Task: estimate the B3LYP-D4/C-PCM result for the first transition state in the aqueous cleavage of the Si-O bond of SiF3-OSO2OH (a cluster model of SiO2 in sulfuric acid) by HF with H3O⁺ (3 further explicit waters, etchant at 1 mol/L, its parts already together, associative path; at this point: Si-F forms and H transfer).
Answer: Si-O distance (bond to the leaving group) 1.633 Å, magnitude of the imaginary frequency 216 cm-1, Si-F distance (forming bond) 2.306 Å and angle between the forming bond and the bond to the leaving group 79 degrees

Task: estimate the B3LYP-D4/C-PCM result for the second intermediate in the aqueous cleavage of the Si-O bond of SiF3-OSiH3 (a cluster model of SiO2) by water (helped by NH3) (3 further explicit waters, etchant at 1 mol/L, associative path; at this point: adduct).
Answer: Si-O distance (bond to the leaving group) 1.678 Å